Computed values

| Compound | Symmetry | System | Method | Result |
|---|---|---|---|---|
| K2Ni4Te3Se | Amm2 | - | DFT-HSE06 | DOS within ~0.4 eV of E$_F$ 0.343 states/eV per atom |
| In$_2$GaBSb$_4$ | Pmm2 | point defect Cd$_\text{In}$, 1 in 8 | DFT-HSE06 | DOS within ~0.4 eV of E$_F$ 0.166 states/eV per atom |
| La$_2$ScPd$_4$Sb$_3$ | P$\bar{4}$m2 | point defect Ag$_\text{Pd}$ (site 2 of 3), 12.5% Ag | DFT-r2SCAN | DOS within ~0.4 eV of E$_F$ 0.453 states/eV per atom |
| PdAu$_2$Al$_6$ | C2/m | neutral point defect Va$_\text{Au}$, 45-atom cell | DFT-HSE06 | DOS within ~0.4 eV of E$_F$ 0.280 states/eV per atom |
| Mg$_2$InN | R$\bar{3}$m | neutral point defect Mg$_\text{In}$, 28-atom cell | DFT-r2SCAN | DOS within ~0.4 eV of E$_F$ 0.231 states/eV per atom |
| HfZr$_2$Ti$_5$N$_8$ | R3m | point defect C$_\text{N}$ (site 3 of 8), 12.5% C | HISS | DOS within ~0.4 eV of E$_F$ 0.274 states/eV per atom |
| nine-layer rhombohedral BaRuO$_3$ | - | point defect As$_\text{O}$ (site 1 of 2), 1 in 18 | BEEF-vdW | DOS within ~0.4 eV of E$_F$ 0.617 states/eV per atom |
| TiPt$_2$SSe$_5$ | P3m1 | point defect I$_\text{S}$, 1 in 4 | r2SCAN+D3(BJ) | DOS within ~0.4 eV of E$_F$ 0.356 states/eV per atom |
| Ti$_4$Cu$_2$O | Fd$\bar{3}$m | point defect Mn$_\text{Cu}$, 1 in 8 | DFT-r2SCAN | DOS within ~0.4 eV of E$_F$ 0.640 states/eV per atom; spin polarization near E$_F$ -5.40 %; total magnetization of the cell 9.064 μB; maximum spin magnetic moment on a single atom 2.774 μB |
| Hf2Al2Si2C5 | R3m | Pb substituting for Al (3-fold site), 1 in 8 | DFT-HSE06 | DOS within ~0.4 eV of E$_F$ 0.148 states/eV per atom |
| MgRh$_2$In | Cmcm | - | AM05 | DOS within ~0.4 eV of E$_F$ 0.366 states/eV per atom |
| La$_4$BiAsSe$_2$ | P2/m | point defect Pb$_\text{Bi}$, 25% Pb | DFT-r2SCAN | DOS within ~0.4 eV of E$_F$ 0.422 states/eV per atom |
| Ti$_2$S$_3$ | P$\bar{3}$1c | - | DFT-HSE06 | DOS within ~0.4 eV of E$_F$ 0.391 states/eV per atom |
| MgY$_5$Sc$_4$ | P4/mmm | neutral point defect Va$_\text{Y}$ (site 3 of 3), 40-atom cell | DFT-PBEsol | DOS within ~0.4 eV of E$_F$ 1.582 states/eV per atom |
| 4H(a)-TaSe$_2$ | - | point defect As$_\text{Se}$ (site 3 of 4), 1 in 24 | HSE06+D3(BJ) | DOS within ~0.4 eV of E$_F$ 0.544 states/eV per atom |
| Cu$_{11}$Ga$_3$ | Pm | point defect Cd$_\text{Ga}$ (site 1 of 2), 1 in 6 | DFT-HSE06 | DOS within ~0.4 eV of E$_F$ 0.240 states/eV per atom |
| La2CuAl6Si4 | R-3m | - | r2SCAN+SOC | DOS within ~0.4 eV of E$_F$ 0.272 states/eV per atom |
| Pd$_3$S | Cmcm | point defect P$_\text{S}$, 6.25% P | DFT-r2SCAN | DOS within ~0.4 eV of E$_F$ 0.518 states/eV per atom |
| orthorhombic ReMo3Se8 | Imm2, No. 44 | point defect P_Se (site 4 of 4), 1 of 16 replaced | HSE06+D3(BJ) | DOS within ~0.4 eV of E$_F$ 0.126 states/eV per atom |
| La$_6$RuIr$_2$Rh | R3 | - | DFT-r2SCAN | DOS within ~0.4 eV of E$_F$ 0.536 states/eV per atom |
| In4Al2N5As | Cm | - | DFT-r2SCAN | DOS within ~0.4 eV of E$_F$ 0.065 states/eV per atom |
| Sc4RhNi2Zn | R-3m | Ru substituting for Rh, 1 in 4 | DFT-PBEsol | DOS within ~0.4 eV of E$_F$ 0.659 states/eV per atom |
| Ti$_2$TaMoCo$_8$ | Pmm2 | point defect Sc$_\text{Ti}$ (next to 12 Co, 2 Ta and 2 Ti), 1 in 4 | DFT-PBEsol | DOS within ~0.4 eV of E$_F$ 1.458 states/eV per atom; spin polarization near E$_F$ -10.13 %; maximum spin magnetic moment on a single atom 0.416 μB |
| Sc$_5$Ge$_3$ | P6$_3$/mcm | - | DFT-HSE06 | DOS within ~0.4 eV of E$_F$ 0.424 states/eV per atom |